crystal & space group & case & theory & (+1/−1) level relative to the valence band maximum [eV] & (+1/−1) level's depth below the conduction band minimum [eV] \\
\hline
calcium phosphide Ca5P8 & C2/m, #12 & P-site Ge (Ge(P)), site multiplicity 4, Wyckoff letter i, coordinates 0.45, 0, 0.34 & HSE06 & 0.14 & 1.74 \\